formula & system & functional & remark & result \\
\hline
Cl-terminated Si(001)-2×1 (except at the reaction site) & reaction BCl3(g) → BCl2* + Cl* (dissociative adsorption) at the two atoms of one dimer (bare Si and bare Si), 2.36 nm² surface cell & r2SCAN+rVV10 & not checked against measurements & adsorption energy before reaction (negative if bound) -0.32 eV; reaction energy (from the separated reactants to the product) -2.28 eV \\
hydroxylated α-quartz SiO$_2$(0001) (9.7 geminal silanols/nm²) & etch step (*O)2SiF2 + CH3F(g) → (*O)SiF3 + *OCH3 (CH3F breaking the Si-O back bond), 1.44 nm² supercell & r2SCAN+rVV10 & not checked against measurements & adsorption energy before reaction (negative if bound) -0.44 eV; reaction energy (from the separated reactants to the product) 1.34 eV; reaction energy (from the separated reactants to the product, at the best site found) 0.46 eV \\
dimerized Si$_{0.5}$Ge$_{0.5}$(100)-(2×1) with all dimer atoms singly capped by hydrogen & etch step (*GeH)(*Si)2SiH + H2O(g) → (*GeH)(*Si)SiH(OH) + *SiH (H2O breaking the Si-Si back bond), 1.22 nm² surface cell, reaction at Si breaking its 2.36 Å bond, initial-state bond distances 1.49 Å (H), 2.35 Å (Si), 2.36 Å (Si) and 2.46 Å (Ge) & HSE06-D3(BJ)//r2SCAN+rVV10 & not checked against measurements; one random arrangement of the alloy & adsorption energy before reaction (negative if bound) -0.22 eV; reaction energy (from the separated reactants to the product) -0.03 eV; reaction energy (from the separated reactants to the product, at the best site found) -0.08 eV \\
Ge(110) surface with its remaining dangling bonds terminated by H & reaction SnH4(g) → SnH3* + H* (dissociative adsorption) at two bonded surface atoms (bare Ge and bare Ge), surface cell area 1.36 nm² & HSE06-D3(BJ)//r2SCAN+rVV10 with a ωB97M-V cluster correction & not checked against measurements & adsorption energy before reaction (negative if bound) -0.53 eV; reaction energy (from the separated reactants to the product) -2.12 eV \\